DFT results

r2SCAN+D3(BJ) gives C₂₂H₁₈Cl₂N₂Pd (P-1) (at 4 gigapascals) (remark: without LO-TO splitting) a highest zone-center phonon frequency of 3243 cm-1.

PET-OMat-S (machine-learned potential) predicts that V₂Cr₄C₃N₃ (P3m1) (remark: without LO-TO splitting) has a highest zone-center phonon frequency of 780 cm-1.